* OH-terminated α-cristobalite SiO2(101) with 4.9 single Si-OH groups per nm², band of the O-H stretch of weakly hydrogen-bonded OH bonded to Si (the lower in wavenumber of 2 such; one mode per cell) at the reacting site before the step Zr-O-H* + HfCl4 → Zr-O-HfCl3* + HCl (earlier: ZrCl4 binds at O-H and loses Cl as HCl, then H2O replaces the grafted group's Cl with OH, releasing HCl (three times)), computational cell 1.6 nm² in area: rev-vdW-DF2 (remark: not checked against measurements) infrared intensity (per cell, field normal to the surface) 15 km/mol
* hydrogen-terminated silicon (100)-(2×1) with one hydrogen atom at each end of every dimer, band of the rock of CH3 bonded to O (mixed with the O-C stretch of CH3 bonded to O; 2 modes per cell) at the reacting site after the step Si-H* + Hf(MeCp)2Me(OMe) → Si-Hf(MeCp)2(OMe)* + CH4, computational cell 1.2 nm² in area: r2SCAN+rVV10 (remark: not checked against measurements; the product may have lower forms) infrared intensity (per cell, field normal to the surface) 4.7 km/mol
* amorphous InGaZnO4 with a surface OH density of 6.9 nm⁻², band of the torsion of CH3 bonded to C (mixed with the skeletal bend at N bonded to two C and Si; one mode per cell) at the reacting site before the step O-SiH2(NEt2)* + H2O → O-SiH2(OH)* + HNEt2 (earlier: SiH2(NEt2)2 binds at O-H and loses NEt2 as HNEt2), computational cell 1.2 nm² in area: GGA-PBEsol (remark: not checked against measurements; one small patch, and a learned potential made the glass) infrared intensity (per cell, field normal to the surface) 0.1 km/mol
* amorphous Si3N4 with 4.3 NH2 and 4.3 NH per nm², band of the antisymmetric N-H stretch of hydrogen-bonded NH2 bonded to Si (one mode per cell) at the reacting site before the step N-H* + SiMe3(NMe2) → N-SiMe3* + HNMe2, 1.2 nm² cell: GGA-PBEsol (remark: not checked against measurements; one small patch, and a learned potential made the glass; rough, from few k-points) infrared intensity (per cell, summed over both in-plane directions) 94 km/mol
* hydroxylated (001)-oriented monoclinic HfO2 surface with 7.6 × 10¹⁴ bridging OH/cm², band of the Hf-O stretch of O bonded to three Hf (mixed with the antisymmetric Hf-O stretch of OH bonded to two Hf; antisymmetric Hf-O stretch of O bonded to three Hf; the higher in wavenumber of 2 such; one mode per cell) at the reacting site after the step O-H* + O-HfCl3* → (O)2HfCl2* + HCl (earlier: HfCl4 binds at O-H and loses Cl as HCl; one surface proton had also moved), computational cell 1.1 nm² in area: r2SCAN+rVV10 (remark: not checked against measurements; the product may have lower forms; less sure, as it couples to atoms that were held) infrared intensity (per cell, field normal to the surface) 6.1 km/mol
* adsorbate-free Mo(110), band of the antisymmetric deformation of CH3 bonded to N (2 modes per cell) at the reacting site after the step NMe2* → MeN=CH2* + H* (earlier: NMe2 is adsorbed alone), computational cell 1.1 nm² in area: rev-vdW-DF2 (remark: not checked against measurements; the product may have lower forms) infrared intensity (per cell, field normal to the surface) 1.1 km/mol
* adsorbate-free Ru(0001), band of the W-F stretch of F bonded to Ru and W (mixed with the skeletal bend at W bonded to five F and three Ru; the lower in wavenumber of 2 such; one mode per cell) at the reacting site after the step WF6 → WF5* + F*, computational cell 1.0 nm² in area: r2SCAN+rVV10 (remark: not checked against measurements; the product may have lower forms) infrared intensity (per cell, field normal to the surface) 0.1 km/mol